Computed values

We ran DFT (PBEsol) on the (001) surface of MnNb2O3 in P4/mmm and found that its surface energy is 2.07 J/m².

When the (11-20) surface of Sc₆AuLiI₁₂ in R-3, No. 148 is calculated with r2SCAN+rVV10, the surface energy is 0.24 J/m².

We ran DFT (r2SCAN) on the (01-13) surface of Al₅ZnPd₅ in P3m1, No. 156 and found that its surface energy is 1.30 J/m².

We ran vdW-DF-cx on the (0001) surface of ScPo₂ in P-3m1, No. 164 and found that its surface energy is 0.22 J/m².